| crystal | space group | case | theory | remark | result |
|---|---|---|---|---|---|
| SrPdSb | - | (11-20) film, about 9 Å thick (on the ordered crystal's own axes), with As for the outermost Sb | PBEsol | - | work function Φ 3.6 eV |
| Cr2Pt6B | Fm-3m | (111) surface, 13.8 Å film | PBEsol | - | mean nearest-neighbor separation 2.224 Å; film thickness (nucleus to nucleus) 11.58 Å; smallest interatomic separation 2.050 Å |
| magnesium orthogermanate | No. 70 | neutral Mg-site vacancy, 28-atom cell, from the pure elements | SevenNet-0 (machine-learned potential) | - | formation energy E_f 7.9 eV |
| potassium barium mercury antimonide (KBaHgSb) | No. 216 | - | SevenNet-l3i5 (machine-learned potential) | - | mean atomic volume 38 Å³ per atom |
| rubidium lithium aluminum hydride (Rb2LiAlH6) | No. 225 | (110)-oriented surface, 5.6 Å film | r2SCAN+D4+SOC | - | electron affinity (EA) 1.4 eV |
| magnesium zinc oxide (MgZn2O3) | No. 164 | neutral Zn on the Mg site, 48-atom cell, from the pure elements | HSE06 | doubtful: it includes the strain energy of another functional's geometry | formation energy E_f 2.8 eV |
| K2CaSn2S4 | C2/m | (100) surface, 13.0 Å film | r2SCAN+D3(BJ) | - | electron affinity (EA) 2.8 eV |
| La2PdCu3Sn4 intermetallic | No. 21 | Ge at the Sn position (site 2 of 3), 1 in 12 | r²SCAN | - | unit-cell edge length a 6.405 Å; unit-cell parameter b 6.416 Å; length of lattice vector c 10.49 Å; average nearest-neighbor distance at the 4-coordinate dopant site 2.512 Å; relative change in volume per atom -1.198 % |
| scandium manganese silver carbide (Sc2MnAgC) | No. 123 | neutral Ag-site vacancy, 30-atom cell | PBEsol+DMFT | not the ground state | max. long-lived d moment (PM state) 2.770 Bohr magnetons; largest unscreened (instantaneous) d-shell local moment 3.121 Bohr magnetons |
| zirconium titanium tin sulfide (Zr2TiSnS8) | No. 10 | N at the S position (site 2 of 4), 1 in 16 | rVV10 | - | electronic density of states near the Fermi level (within about 0.4 eV) 0.302 states/eV per atom |
| TaPbSeS | No. 12 | - | PBEsol | - | electronic density of states near the Fermi level (within about 0.4 eV) 0.362 states/eV per atom; mixing energy relative to TaPbSe2 and TaPbS2 in the P63/mmc structure 4.782 meV atom⁻¹ |
| zirconium tungsten titanium carbide (ZrWTi3C5) | No. 160 | neutral C-site vacancy (site 1 of 5), 40-atom cell | r2SCAN+SOC | - | electronic density of states near the Fermi level (within about 0.4 eV) 0.263 states/eV per atom |